## (2×1)-reconstructed silicon (100) surface with one chlorine atom bonded to each dimer atom, one impact of a neutral 5 eV H atom, incident along the normal, on a line that passes 1.91 Å from Si 1.2 Å below the top and 0.14 Å from Si 2.5 Å below the top, slab at 0 K
r2SCAN molecular dynamics results
remark: one trajectory, not a mean
final kinetic energy of the remaining atoms after 101 fs: 0.43 eV
increase in potential energy at the end of the 101 fs run: 0.37 eV
energy dissipated by the damping representing the surrounding solid by the end of the 101 fs run: 0.01 eV

## uncovered W(100) substrate, one impact of a neutral 8 eV He atom, incident along the normal, on a line that passes 0.81 Å from W at the top and 1.67 Å from W 1.5 Å below the top, slab at 0 K
r2SCAN molecular dynamics results
remark: one trajectory, not a mean
final kinetic energy of the remaining atoms after 116 fs: 0.12 eV
increase in potential energy at the end of the 116 fs run: 0.21 eV
energy dissipated by the damping representing the surrounding solid by the end of the 116 fs run: 0.02 eV

## uncovered Pt(111) substrate, one impact of a neutral 14.3 eV Xe atom, target at 0 K, bombarded at 45° to the normal, line of incidence 1.59 and 1.69 Å from two Pt atoms in the top surface plane
r2SCAN molecular dynamics results
remark: one trajectory, not a mean
final kinetic energy of the remaining atoms after 328 fs: 2.64 eV
increase in potential energy at the end of the 328 fs run: 1.98 eV
energy dissipated by the damping representing the surrounding solid by the end of the 328 fs run: 1.42 eV